compound	system	method	result
Pca2₁ Hf0.5Zr0.5O2 with Sr on 6.25% and Ta on 12.5% of the cation sites	unstressed, disorder represented by a single Hf13Zr13Ta4Sr2O64 quasirandom cell	r2SCAN+rVV10	volume per cation site 33.93 Å³; mean polar displacement of the anions from their fluorite sites 0.257 Å
h-BN-like AlN with 4.17% Fe substitution on the cation sublattice, layers constrained to be planar	unstressed, disorder represented by a single Al46Fe2N48 quasirandom cell	r2SCAN+rVV10	volume per cation site 19.49 Å³; c/a ratio 1.258; net spin moment of the cell (from a start with parallel spins) 10 μB
zinc blende AlN with Ca on 12.5% of the cation sites and Sn on 12.5% of the cation sites	stress-free, one quasi-random Al36Ca6Sn6N48 cell	r2SCAN+rVV10	volume per cation site 23.36 Å³
vacancy-compensated layered hexagonal Al0.75Sc0.25N held flat, 2.08% of the cation sublattice and 2.08% of the N sublattice vacant	unstressed, disorder represented by a single Al35Sc12N47 quasirandom cell	r2SCAN+rVV10	volume per cation site 21.24 Å³; c/a ratio 1.258
GaN in the flat-layer P6_3/mmc-type hexagonal structure (planarity imposed), with Be on 25% and Sn on 25% of cation sites	unstressed, disorder represented by a single Ga24Be12Sn12N48 quasirandom cell	r2SCAN+rVV10	volume per cation site 22.64 Å³; c/a ratio 1.497
In-Y co-doped wurtzite AlN with 12.5% In and 12.5% Y on the cation sites	0 GPa, one Al36In6Y6N48 quasirandom supercell, lowest of the unconstrained ferroelectric switching paths found, 48 formula units	r2SCAN+rVV10	volume per cation site (at the transition state) 24.04 Å³; c/a ratio (at the transition state) 1.614; theoretical band gap (at the transition state) 2.91 eV
polar o-Hf0.5Zr0.5O2 with 6.25% of the cations replaced by Sn	(111) film, in-plane biaxial strain -2%, a single quasi-random Hf15Zr15Sn2O64 configuration	r2SCAN+rVV10	volume per cation site 32.70 Å³; mean polar displacement of the anions from their fluorite sites 0.298 Å; mean in-plane stress (positive if tensile) -8.6 GPa
Pca2₁ ZrO2 with La on 6.25% and Nb on 6.25% of the cation sites	(001)-oriented film at 0% epitaxial strain, biaxial, one Zr28La2Nb2O64 special quasirandom structure, uniform switching through the Pbcm phase, oxygen ions passing through the cation planes	r2SCAN+rVV10	volume per cation site (at the transition state) 33.81 Å³; theoretical band gap (at the transition state) 3.64 eV